formula; space group; case; method; remark; result; experimental value
HfSnGe2O8; Cm; -; DFT-LDA; doubtful: it includes the strain energy of another functional's geometry; E_f -2.38 eV atom⁻¹; -
ordered W0.5Mo0.5C; P-3m1; boron substitutional on carbon (B_C), substituted fraction x = 1/18; GGA-PBE; -; DOS near EF (about ±0.4 eV) 0.337 states/eV per atom; -
NiAgCu2; I-4m2; -; PET-OMat-S (machine-learned potential); without LO-TO splitting; highest optical phonon frequency at Γ 235 cm⁻¹; -
Ta2O5; Pmmn; -; GGA-PBE; -; "cell parameter a 3.871 Å; unit-cell parameter b 13.13 Å; unit-cell parameter c 3.897 Å"; -
SnO2; P3121; (0001) surface, 10.4 Å film; GGA-PBEsol; -; specific surface energy 0.61 J/m2; -
SnSi3CGe3; Pmm2; indium substitutional on tin (In_Sn), substituted fraction x = 1/4; r²SCAN; -; DOS near EF (about ±0.4 eV) 0.128 states/eV per atom; -
(100) LaCu2Si2 surface; I4/mmm; t_film = 8.3 Å; GGA-PBEsol; -; vacuum work function 3.93 eV; -
HfMo2Si6; C222; -; PET-OMAD-S (machine-learned potential); -; E_f -0.55 eV atom⁻¹; -
CdZnTe2; P-4m2; neutral Cd vacancy, 32-atom cell, from the pure elements; GGA-PBEsol; -; formation enthalpy 2.32 eV; -
ordered AlP0.5As0.5; P-3m1; tin substitutional on aluminum (Sn_Al) (site 2 of 5), substituted fraction x = 1/24; GGA-PBE; -; energy of substitution 1.37 eV; -
C (carbon); I41/amd; gallium on a lattice site (Ga_C), doped at 1 in 32, biaxially strained by -1% in the (001) plane; GGA-PBEsol; -; "cell parameter a 2.490 Å; unit-cell parameter c 3.669 Å; ⟨d⟩ from the doped site to its 4 NNs 1.792 Å; atomic volume change ΔΩ/Ω0 2.875 %"; -
(001) rocksalt magnesium oxide surface; -; t_film = 16.8 Å; GGA-PBE; -; E_vac − E_VBM 5.23 eV; MgO (Fm-3m): ionisation energy = 6.7 eV (MIES)
(110) inverse Heusler Mn2CoAl surface; -; t_film = 8.0 Å; GGA-PBEsol; doubtful; specific surface energy 2.99 J/m2; -
(11-20) In3As2Sb surface; P3m1; t_film = 4.4 Å; GGA-PBEsol; -; computed minimum direct energy gap 1.545 eV; -
(010) alpha-PbO2-type germanium dioxide surface; -; t_film = 13.5 Å; WC; doubtful: it includes the strain energy of another functional's geometry; specific surface energy 1.63 J/m2; -
NbP (niobium phosphide); I41md; (110) facet, t_film = 8.2 Å; GGA-PBEsol; -; "average nearest-neighbour interatomic distance 2.461 Å; distance between the top and bottom atomic planes of the slab 7.149 Å; minimum distance between any two atoms 2.380 Å"; -